| Crystal | Case | Functional | Remark | Quadrupole coupling constant C_Q of ¹¹⁵In [MHz] | EFG asymmetry parameter η |
|---|---|---|---|---|---|
| amorphous InGaZnO4 | In atom (bonded to 4 O; to 5 O without the defect; 3.93 Å from the defect) at interstitial H (charge -1; as a hydroxyl; nearest metals Ga at 2.3 Å, Ga at 2.4 Å, Zn at 2.4 Å, In at 2.6 Å and Zn at 2.7 Å) | r2SCAN meta-GGA | such values missed their lab check, which had only other elements; a learned potential made the glass; it may ionize in a larger cell; metals trap two of the electrons, and in HSE06 such forms are almost never as stable as charge +1; includes a lasting rearrangement of the glass; the sign means little, as η is near 1 | -44 | 0.92 |